Calculated properties

Task: estimate the rev-vdW-DF2 result for the reaction Ru(dmbd)* + O* → Ru(CH3C(CH)C(CH2)CH3)* + OH* on Ru(10-11) (dmbd: 2,3-dimethylbutadiene) (remark: this method puts whole depositions too far uphill).
Answer: reaction energy for separately adsorbed reactants and products 0.22 eV

Task: estimate the a collision-limit estimate on ωB97M(2)//PBE0-D3(BJ) result for the gas-phase reaction SiF3(OiPr) → SiF3 + OiPr (remark: not checked against measurements).
Answer: log10(k∞,max/s⁻¹) at 200 °C -39.6, log10(k∞,max/s⁻¹) at 300 °C -29.3 and log10(k∞,max/s⁻¹) at 400 °C -22.1